Simulation summary

We ran r2SCAN+rVV10 on Sc2Te3 in C2/m, #12 (calculated at 600 K) and found that its lattice thermal conductivity κL in the a direction is 2.1 W/(m·K), its phonon thermal conductivity along b is 1.9 W/(m·K) and its lattice thermal conductivity along [001] is 1.7 W/(m·K).

We ran r2SCAN on Zr3TiO8 in I-42m, #121 and found that its percent a-axis strain at 1% volumetric strain is 0.26 and its % change in c per 1% change in cell volume is 0.48.

When Ba2SrCr2O8 in P1, #1 is calculated with r2SCAN+U, the enthalpy of formation is -2.67 eV atom⁻¹.

When Sr(OH)Cl in P63mc, #186 is calculated with r2SCAN, the cell volume per atom is 18.6 Å³/atom.

When Ba2CaAl2As4 in C2/m, #12 is calculated with r2SCAN+rVV10, the root-mean-square displacement of Ba along one axis at 0 K is 0.041 Å, the root-mean-square displacement of Ca along one axis at 0 K is 0.052 Å, the root-mean-square displacement of Al along one axis at 0 K is 0.053 Å and the root-mean-square displacement of As along one axis at 0 K is 0.043 Å.

When NbBr4 in C2/m, #12 (calculated at 300 K) is calculated with r2SCAN+rVV10, the lattice thermal conductivity is 1.9 W/(m·K), the lattice contribution to thermal conductivity in the isotopically pure limit is 1.9 W/(m·K), the lattice thermal conductivity κL for 100 nm grains is 1.5 W/(m·K), the lattice thermal diffusivity is 1.4 mm²/s, the constant-volume heat capacity is 1.38 MJ/(m³ K) and the Cv-weighted anharmonic phonon linewidth as % of frequency is 2.1.

When Sr3MoO6 in R-3, #148 (calculated at 600 K) is calculated with r2SCAN, the median free path ℓ of the phonons that carry heat is 29 nm, the v_median of heat-carrying phonons is 2.7 km s⁻¹ and the median heat-carrier lifetime is 9.4 ps.

We ran r2SCAN on Cs2KCuF6 in Fm-3m, #225 and found that its Cs-projected ⟨ωph⟩ is 66 cm^-1, its K-projected ⟨ωph⟩ is 155 cm^-1, its Cu-projected ⟨ωph⟩ is 281 cm^-1 and its F-projected ⟨ωph⟩ is 254 cm^-1.